DFT results

| Crystal | Space group | Case | Functional | Remark | Result |
|---|---|---|---|---|---|
| Sr2P2S6 | No. 14 | hole carriers | HSE06 + SOC | - | Seebeck coefficient (1e+18 cm⁻³ doping, 600 K) 735 μV K⁻¹; Seebeck coefficient (1e+19 cm⁻³ doping, 600 K) 536 μV K⁻¹; Seebeck coefficient (1e+20 cm⁻³ doping, 600 K) 339 μV K⁻¹; Seebeck coefficient (1e+21 cm⁻³ doping, 600 K) 145 μV K⁻¹ |
| BaTiGeO5 | C2/c | holes | HSE06 + SOC | - | Seebeck coefficient (1e+18 cm⁻³ doping, 600 K) 836 μV K⁻¹; Seebeck coefficient (1e+19 cm⁻³ doping, 600 K) 637 μV K⁻¹; Seebeck coefficient (1e+20 cm⁻³ doping, 600 K) 439 μV K⁻¹; Seebeck coefficient (1e+21 cm⁻³ doping, 600 K) 242 μV K⁻¹ |
| SnZn2SiN4 | No. 82 | n-type carriers | HSE06 + SOC | - | Seebeck coefficient (1e+18 cm⁻³ doping, 600 K) -400 μV K⁻¹; Seebeck coefficient (1e+19 cm⁻³ doping, 600 K) -210 μV K⁻¹; Seebeck coefficient (1e+20 cm⁻³ doping, 600 K) -70 μV K⁻¹ |
| MoSeS | No. 187 | hole carriers | HSE06 + SOC | - | Seebeck coefficient (1e+18 cm⁻³ doping, 600 K) 618 μV K⁻¹; Seebeck coefficient (1e+19 cm⁻³ doping, 600 K) 421 μV K⁻¹; Seebeck coefficient (1e+20 cm⁻³ doping, 600 K) 227 μV K⁻¹; Seebeck coefficient (1e+21 cm⁻³ doping, 600 K) 78 μV K⁻¹ |
| GaInAg2S4 | No. 82 | hole carriers | r2SCAN + SOC | The undoped crystal's own electrons and holes change the coefficient by 10 μV/K or more up to 10¹⁸ per cm³ at 900 K, and the second set's often at heavier doping and lower temperature too. Those values hang on the gap, and on giving electrons and holes the same relaxation time. r2SCAN usually makes a gap too narrow. HSE06 gives these bands a gap of 1.83 eV | Seebeck coefficient (1e+18 cm⁻³ doping, 600 K) 702 μV K⁻¹; Seebeck coefficient (1e+19 cm⁻³ doping, 600 K) 504 μV K⁻¹; Seebeck coefficient (1e+20 cm⁻³ doping, 600 K) 312 μV K⁻¹; Seebeck coefficient (1e+21 cm⁻³ doping, 600 K) 146 μV K⁻¹ |
| C4H6AgN3O3S | No. 2 | hole carriers | r2SCAN + SOC | The holes are so heavy that they may hop rather than move in bands, which the calculation assumes | Seebeck coefficient (1e+18 cm⁻³ doping, 600 K) 805 μV K⁻¹; Seebeck coefficient (1e+19 cm⁻³ doping, 600 K) 606 μV K⁻¹; Seebeck coefficient (1e+20 cm⁻³ doping, 600 K) 408 μV K⁻¹; Seebeck coefficient (1e+21 cm⁻³ doping, 600 K) 207 μV K⁻¹ |
| CsAs4F13 | No. 82 | n-type carriers | HSE06 + SOC | - | Seebeck coefficient (1e+18 cm⁻³ doping, 600 K) -706 μV K⁻¹; Seebeck coefficient (1e+19 cm⁻³ doping, 600 K) -508 μV K⁻¹; Seebeck coefficient (1e+20 cm⁻³ doping, 600 K) -309 μV K⁻¹; Seebeck coefficient (1e+21 cm⁻³ doping, 600 K) -109 μV K⁻¹ |
| CaHfB2O6 | No. 148 | n-type carriers | r2SCAN + SOC | - | Seebeck coefficient (1e+18 cm⁻³ doping, 600 K) -743 μV K⁻¹; Seebeck coefficient (1e+19 cm⁻³ doping, 600 K) -545 μV K⁻¹; Seebeck coefficient (1e+20 cm⁻³ doping, 600 K) -348 μV K⁻¹; Seebeck coefficient (1e+21 cm⁻³ doping, 600 K) -159 μV K⁻¹ |
| RuSi4P4 | No. 1 | hole carriers | HSE06 + SOC | - | Seebeck coefficient (1e+18 cm⁻³ doping, 600 K) 705 μV K⁻¹; Seebeck coefficient (1e+19 cm⁻³ doping, 600 K) 507 μV K⁻¹; Seebeck coefficient (1e+20 cm⁻³ doping, 600 K) 311 μV K⁻¹; Seebeck coefficient (1e+21 cm⁻³ doping, 600 K) 132 μV K⁻¹ |
| GaIn2As3 | No. 119 | hole carriers | HSE06 + SOC | - | Seebeck coefficient (1e+18 cm⁻³ doping, 600 K) 524 μV K⁻¹; Seebeck coefficient (1e+19 cm⁻³ doping, 600 K) 345 μV K⁻¹; Seebeck coefficient (1e+20 cm⁻³ doping, 600 K) 175 μV K⁻¹; Seebeck coefficient (1e+21 cm⁻³ doping, 600 K) 73 μV K⁻¹ |
| Cd2SO6H2 | No. 15 | n-type carriers | HSE06 + SOC | - | Seebeck coefficient (1e+18 cm⁻³ doping, 600 K) -475 μV K⁻¹; Seebeck coefficient (1e+19 cm⁻³ doping, 600 K) -280 μV K⁻¹; Seebeck coefficient (1e+20 cm⁻³ doping, 600 K) -111 μV K⁻¹ |
| NaNbO2 | P63/mmc | electrons | HSE06 + SOC | - | Seebeck coefficient (1e+18 cm⁻³ doping, 600 K) -780 μV K⁻¹; Seebeck coefficient (1e+19 cm⁻³ doping, 600 K) -582 μV K⁻¹; Seebeck coefficient (1e+20 cm⁻³ doping, 600 K) -385 μV K⁻¹; Seebeck coefficient (1e+21 cm⁻³ doping, 600 K) -197 μV K⁻¹ |
| Mg2P2Se6 | No. 148 | hole carriers | r2SCAN + SOC | - | Seebeck coefficient (1e+18 cm⁻³ doping, 600 K) 686 μV K⁻¹; Seebeck coefficient (1e+19 cm⁻³ doping, 600 K) 488 μV K⁻¹; Seebeck coefficient (1e+20 cm⁻³ doping, 600 K) 290 μV K⁻¹; Seebeck coefficient (1e+21 cm⁻³ doping, 600 K) 101 μV K⁻¹ |
| Rb2O2H2SeCl4 | Cmc21 | electrons | r2SCAN + SOC | - | Seebeck coefficient (1e+18 cm⁻³ doping, 600 K) -710 μV K⁻¹; Seebeck coefficient (1e+19 cm⁻³ doping, 600 K) -512 μV K⁻¹; Seebeck coefficient (1e+20 cm⁻³ doping, 600 K) -314 μV K⁻¹; Seebeck coefficient (1e+21 cm⁻³ doping, 600 K) -122 μV K⁻¹ |
| Nb2BaO6 | No. 51 | n-type carriers | r2SCAN + SOC | - | Seebeck coefficient (1e+18 cm⁻³ doping, 600 K) -630 μV K⁻¹; Seebeck coefficient (1e+19 cm⁻³ doping, 600 K) -432 μV K⁻¹; Seebeck coefficient (1e+20 cm⁻³ doping, 600 K) -236 μV K⁻¹; Seebeck coefficient (1e+21 cm⁻³ doping, 600 K) -70 μV K⁻¹ |
| Pb2AuI7 | P-1 | holes | HSE06 + SOC | - | Seebeck coefficient (1e+18 cm⁻³ doping, 600 K) 700 μV K⁻¹; Seebeck coefficient (1e+19 cm⁻³ doping, 600 K) 502 μV K⁻¹; Seebeck coefficient (1e+20 cm⁻³ doping, 600 K) 306 μV K⁻¹; Seebeck coefficient (1e+21 cm⁻³ doping, 600 K) 130 μV K⁻¹ |